InSc<sub>2</sub>GaN<sub>4</sub> [P1] by revPBE (remark: doubtful: it includes the strain energy of another functional's geometry) → enthalpy of mixing ΔH<sub>mix</sub> from the Cm end members GaIn<sub>3</sub>N<sub>4</sub> and GaSc<sub>3</sub>N<sub>4</sub> 37.51 meV per atom
InSc<sub>5</sub>Ga<sub>2</sub>N<sub>8</sub> [P1] by PET-MAD-S 1.6+D3(BJ) (machine-learned potential) (remark: doubtful: the cell and its end members may not have kept one structure) → enthalpy of mixing ΔH<sub>mix</sub> from the Cm end members GaIn<sub>3</sub>N<sub>4</sub> and GaSc<sub>3</sub>N<sub>4</sub> 30.14 meV per atom